Computed values

| Formula | Space group | Case | Method | Remark | Result |
|---|---|---|---|---|---|
| amorphous HfO2 layer between (001)-oriented Ti3AlC electrodes | - | O atom (bonded to 4 Hf at 2.03 to 2.81 Å; 3.4 Å from the defect's centre; 4.5 Å into the amorphous HfO2 from the electrode's outer plane) at N on O's site (1.6 Å into the amorphous HfO2 from the electrode's outer plane) in a stack | PBEsol ΔSCF on r²SCAN geometries | atoms' shifts narrowly missed their lab check; one small model of the interface; the stack's own moments are left out; the shift's zero is unsure by a few tenths of an eV | O 1s XPS chemical shift from the mean binding energy 3–5.5 Å from the metal electrode in defect-free amorphous HfO2 -0.45 eV; O 1s initial-state BE shift relative to the average for atoms between 3 and 5.5 Å from the metal in pristine amorphous HfO2 -0.55 eV; final-state contribution to the O 1s core-level shift relative to the average line 3 to 5.5 Å from the metal in defect-free amorphous HfO2 0.10 eV |
| amorphous HfO2 on amorphous Al2O3 | - | O atom (bonded to 3 Al at 1.77 to 1.83 Å; 2.4 Å from the defect's centre; 3.8 Å into the amorphous Al2O3 from the interface) at an O vacancy (charge +2; 3.1 Å into the amorphous Al2O3 from the interface) in a stack | HSE06 ΔSCF | atoms' shifts narrowly missed their lab check; one small model of the interface; atoms move off their sites; the defect has rebonded away from its first site | change in the same atom's O 1s binding energy on introducing the defect 1.17 eV |
| a-In–Ga–Zn–O with cation ratio In:Ga:Zn = 2:1:2 | - | O atom (neighbours Ga at 1.85 Å (which has 5 O), Zn at 1.97 Å (4 O), In at 2.20 Å (6 O), In at 2.58 Å (6 O)), defect-free, melt-quenched sample 6 | LAK ΔSCF on r²SCAN geometries | not checked against measurements; a learned potential made the glass | O 1s BE shift vs. mean O BE of the defect-free film -0.42 eV |
| HfO2 (monoclinic, (001) orientation) on SiO2 (amorphous) | - | O atom (bonded to 4 Hf at 2.08 to 2.29 Å; 2.5 Å from the defect's centre; 2.5 Å into the monoclinic HfO2 from the interface) at an O vacancy (charge 0; 3.4 Å into the monoclinic HfO2 from the interface) in a stack | r²SCAN ΔSCF on HSE06 geometries | atoms' shifts narrowly missed their lab check; one small model of the interface | O 1s CLS vs. the average BE in the defect-free m-HfO2 interior 0.55 eV |
| 4H-SiC | - | Cl_{C}–O_{i} complex, 4H polytype, charge +3, on the C site with 4 Si at 1.88 to 1.90 Å, atom: O with 1 C at 1.43 Å and 1 Si at 1.62 Å, part of the defect | r²SCAN ΔSCF | such values missed their lab check | O 1s BE shift referenced to the oxygen-on-carbon defect with charge +2 -1.16 eV; initial-state contribution to the O 1s core-level shift relative to substitutional O on the C site in charge state +2 -1.87 eV; final-state relaxation contribution to the O 1s BE shift (reference: O on the C sublattice at charge +2) 0.71 eV |
| a-ZrO2/a-Al2O3 stack | - | O atom (bonded to 2 Zr at 1.94 to 1.96 Å with an angle of 164°; 2.5 Å from the defect's centre; 3.3 Å into the amorphous ZrO2 from the interface) at an O vacancy (charge +1; spin moment 1 μB; 5.7 Å into the amorphous ZrO2 from the interface) in a stack | r²SCAN ΔSCF on HSE06 geometries | atoms' shifts narrowly missed their lab check; one small model of the interface; the mean of any spin-split line | ΔBE(O 1s) vs. the interior mean of defect-free amorphous ZrO2 0.07 eV |
| surface-hydroxylated m-HfO2(-111) (2.3 OH_t and 2.3 OH_br per nm²) | - | O atom (bonded to C, and to Hf of the surface) of intact adsorbed RuCpEt(CO)2, θ = 0.76 nm⁻² | PBEsol ΔSCF on r²SCAN+rVV10 geometries | not checked against measurements | core-level O 1s binding-energy shift (relative to O bonded to C in gaseous RuCpEt(CO)2) -0.15 eV |
| amorphous In-Ga-Zn oxide (In:Ga:Zn = 1:1:4) | - | O atom (of a hydroxyl; neighbours Zn at 2.03 Å (which has 4 O), Zn at 2.12 Å (5 O), In at 2.14 Å (5 O); H at 0.995 Å; 1.0 Å from the defect) at interstitial H (charge +1; as a hydroxyl; nearest metals Zn at 2.4 Å, Zn at 2.4 Å, Zn at 2.4 Å, Zn at 2.6 Å and In at 2.7 Å) | HSE06 ΔSCF on r²SCAN geometries | a learned potential made the glass; includes a lasting rearrangement of the glass; without the cell's charged background, about 0.2 eV higher per unit of positive charge | O 1s BE shift vs. mean O BE of the defect-free film 0.97 eV |
| a-HfO2-coated MoS2 monolayer | - | O atom (bonded to 3 Hf at 2.02 to 2.21 Å; 2.2 Å from the defect's centre; 4.1 Å into the amorphous HfO2 from the interface) at an O vacancy (charge +2; 3.1 Å into the amorphous HfO2 from the interface) in a stack | r²SCAN ΔSCF on HSE06+D3(BJ) geometries | atoms' shifts narrowly missed their lab check; one small model of the interface | ΔBE(O 1s) vs. the interior mean of defect-free amorphous HfO2 0.81 eV |
| low-cristobalite SiO2 (101) facet terminated by single silanols at 4.9/nm² | - | O atom (in C10H10LaO3; bonded to O and C; one of 2 alike) of the adsorbed product of the step O-La(C5H5)2* + O3 → O-La(C5H5)(C5H5O3)* (earlier: LaCp3 binds at O-H and loses Cp as CpH), θ = 0.61 nm⁻² | HSE06 ΔSCF on r²SCAN+rVV10 geometries | not checked against measurements; the product may have lower forms; less sure, as electrons probably drifted into a level that the hole pulls down | O 1s core-level shift with respect to O bound to another O in gaseous O3 -3.15 eV |
| hexagonal La2O3 | P-3m1 | Hf on La's site next to N on O's site, charge 0, on the O site with 4 La at 2.37 to 2.45 Å, atom: O with 1 Hf at 2.02 Å and 3 La at 2.47 to 2.65 Å, 2.0 Å from the defect | HSE06 ΔSCF on r²SCAN geometries | such values missed their lab check | O 1s XPS chemical shift vs. the equivalent site in the defect-free crystal 0.55 eV; O 1s BE shift referenced to the mean over O sites in the pristine host 0.68 eV |
| SiO2 on Si0.5Ge0.5(001) pseudomorphic to Si | - | O atom (bonded to 2 Si at 1.62 Å with an angle of 148°; 2.4 Å from the defect's centre; 5.5 Å into the amorphous SiO2 from the other interface) at an O vacancy (charge 0; 4.5 Å into the amorphous SiO2 from the interface) in a stack | PBEsol ΔSCF on HSE06 geometries | atoms' shifts narrowly missed their lab check; one small model of the interface; the alloy is an ordered stand-in | ΔBE(O 1s) vs. the interior mean of defect-free amorphous SiO2 -0.20 eV; initial-state O 1s CLS vs. the mean line of the defect-free a-SiO2 interior -0.01 eV; O 1s binding energy shift arising from final-state effects, relative to the average line inside the amorphous SiO2 in the absence of the defect -0.19 eV |
| ordered Hf0.5Zr0.5O2 | Pc | C_{O}–La_{Hf} complex, polar orthorhombic phase, Hf and Zr in alternate (001) planes, charge -1, on the O site with 2 Hf at 2.12 to 2.24 Å and 2 Zr at 2.15 to 2.26 Å, atom: O with 1 Zr at 2.02 Å, 1 Hf at 2.05 Å and 1 La at 2.29 Å, 2.3 Å from the defect | PBEsol ΔSCF on r²SCAN geometries | such values missed their lab check | O 1s XPS chemical shift vs. the equivalent site in the defect-free crystal -0.43 eV; O 1s BE shift referenced to the mean over O sites in the pristine host -0.66 eV |
| rhombohedral LaAlO3 | R-3c | V_{Al}–V_{O} complex, charge -3, atom: O with 1 Al at 1.81 Å and 4 La at 2.40 to 2.70 Å, 2.0 Å from the defect | PBEsol ΔSCF on r²SCAN geometries | such values missed their lab check | change in oxygen 1s binding energy from its perfect-crystal value -1.15 eV |
| a-In–Ga–Zn–O with cation ratio In:Ga:Zn = 1:3:2 | - | O atom (neighbours Ga at 1.88 Å (which has 4 O), Zn at 1.99 Å (4 O), Zn at 2.08 Å (5 O), Zn at 2.20 Å (4 O); 2.79 Å from the defect) at an O vacancy (charge 0; the missing O was bonded to 2 In and 2 Zn; nearest metals Zn at 1.4 Å, In at 1.8 Å, Zn at 2.3 Å, In at 3.1 Å and Zn at 3.2 Å) | HSE06 ΔSCF on r²SCAN geometries | not checked against measurements; a learned potential made the glass | O 1s BE shift vs. mean O BE of the defect-free film 0.14 eV |
| amorphous indium zinc oxide with an atomic In:Zn ratio of 1:2 | - | O atom (neighbours Zn at 1.93 Å (which has 4 O), In at 2.05 Å (5 O), In at 2.13 Å (6 O); 3.23 Å from the defect) at an O vacancy (charge +2; the missing O was bonded to 3 Zn; nearest metals Zn at 2.1 Å, Zn at 2.2 Å, Zn at 2.8 Å, Zn at 2.8 Å and Zn at 3.2 Å) | r²SCAN ΔSCF | not checked against measurements; a learned potential made the glass; without the cell's charged background, about 0.2 eV higher per unit of positive charge | O 1s BE shift vs. mean O BE of the defect-free film -0.88 eV |
| a-In–Ga–Zn–O with cation ratio In:Ga:Zn = 5:1:3 | - | O atom (neighbours Zn at 1.98 Å (which has 5 O), In at 2.13 Å (6 O), In at 2.20 Å (4 O), In at 2.23 Å (6 O); 3.9 Å from the defect) at an O vacancy holding one H (charge -1; as H on metal; the missing O was bonded to 4 In; nearest metals In at 1.8 Å, In at 1.9 Å, In at 2.1 Å, In at 2.8 Å and Ga at 3.7 Å) | LAK ΔSCF on r²SCAN geometries | not checked against measurements; a learned potential made the glass; it may ionize in a larger cell; metals trap two of the electrons, and in HSE06 such forms are almost never as stable as charge +1; without the cell's charged background, about 0.2 eV higher per unit of positive charge | O 1s BE shift vs. mean O BE of the defect-free film -0.40 eV |
| amorphous In-Ga oxide (In:Ga = 1:2) | - | O atom (neighbours Ga at 1.85 Å (which has 4 O), Ga at 1.89 Å (4 O), Ga at 2.05 Å (5 O); 2.8 Å from the defect) at an O vacancy (charge +2; the missing O was bonded to 1 In and 2 Ga; nearest metals In at 2.1 Å, Ga at 2.2 Å, Ga at 2.4 Å, Ga at 3.0 Å and Ga at 3.7 Å) | HSE06 ΔSCF on r²SCAN geometries | not checked against measurements; a learned potential made the glass; includes a lasting rearrangement of the glass; without the cell's charged background, about 0.2 eV higher per unit of positive charge | O 1s BE shift vs. mean O BE of the defect-free film 0.32 eV |
| SiO2 on Si(001) | - | O atom (bonded to 1 Si at 1.59 Å and 1 Sb at 1.92 Å with an angle of 170°; bonded to the added Sb; 3.8 Å into the amorphous SiO2 from the interface) at a Si dangling bond (backed by three O) with Sb in place of the Si (charge 0; 3.0 Å into the amorphous SiO2 from the interface) in a stack | r²SCAN ΔSCF on HSE06 geometries | atoms' shifts narrowly missed their lab check; one small model of the interface | change in the same atom's O 1s binding energy on introducing the defect -0.93 eV |
| a-Al2O3/a-InGa3Zn2O8 stack | - | O atom (bonded to 2 Al at 1.76 to 1.86 Å and 1 Ga at 1.83 Å; 3.3 Å from the defect's centre; 0.1 Å into the amorphous Al2O3 from the interface) at an O vacancy with added NH (charge 0; 0.6 Å into the amorphous Al2O3 from the interface) in a stack | r²SCAN ΔSCF on HSE06 geometries | atoms' shifts narrowly missed their lab check; one small model of the interface; includes a wider rearrangement of the stack | ΔBE(O 1s) vs. the interior mean of defect-free amorphous Al2O3 0.18 eV |
| α-Al2O3 | - | Ga_{Al}–Y_{Al} complex, charge -2, atom: O with 2 Al at 1.74 to 1.75 Å and 1 Y at 2.15 Å, 2.1 Å from the defect | r²SCAN ΔSCF | such values missed their lab check | change in oxygen 1s binding energy from its perfect-crystal value -2.69 eV; initial-state component of the oxygen 1s XPS chemical shift, referenced to the defect-free host -2.43 eV; final-state contribution to the O 1s core-level shift relative to the perfect crystal -0.26 eV |
| monoclinic ZrO2 | - | Hf_{Zr}–V_{O} complex, charge 0, on the O site with 4 Zr at 2.15 to 2.27 Å, atom: O with 1 Hf at 2.11 Å and 3 Zr at 2.15 to 2.32 Å, 2.1 Å from the defect | HSE06 ΔSCF on r²SCAN geometries | such values missed their lab check | O 1s XPS chemical shift vs. the equivalent site in the defect-free crystal 0.00 eV; O 1s BE shift referenced to the mean over O sites in the pristine host 0.25 eV |
| clean C54-TiSi2(001) | - | O atom (bonded to Mo, and to Ti of the surface) of intact adsorbed MoOCl4, θ = 0.64 nm⁻² | RPBE ΔSCF on r²SCAN+rVV10 geometries | not checked against measurements; the thin slab distorts; the surface is metastable, as it has a lower form; partly dissociated, with a bond stretched by over 18%; at best metastable, as a reacted form is lower | O 1s binding energy shift relative to O bonded to Mo in gas-phase MoOCl4 (work function of the adsorbate-free surface added) -5.90 eV |
| clean Al(111) | - | O atom (bonded to C, and to Al of the surface) of intact adsorbed hexafluoroacetylacetone (enol), θ = 0.91 nm⁻² | PBEsol ΔSCF on r²SCAN+rVV10 geometries | not checked against measurements | core-level O 1s binding-energy shift (relative to O bonded to C in gaseous Hhfac, after adding the adsorbate-free surface's work function) -3.14 eV |